Computed values

## B1 MgO, S substitutional on O (SO), neutral, defect concentration 1 × 10²⁰ cm⁻³
PBEsol (partly with r2SCAN force constants) + T-matrix and Boltzmann transport results
remark: the same calculation in r2SCAN missed its lab check
mean phonon-defect scattering rate (2 THz): 0.15 ns⁻¹
mean phonon-defect scattering rate (3 THz): 0.97 ns⁻¹
mean phonon-defect scattering rate (4 THz): 4.3 ns⁻¹
mean phonon-defect scattering rate (6 THz): 80 ns⁻¹
mean phonon-defect scattering rate (8 THz): 170 ns⁻¹
mean phonon-defect scattering rate (12 THz): 190 ns⁻¹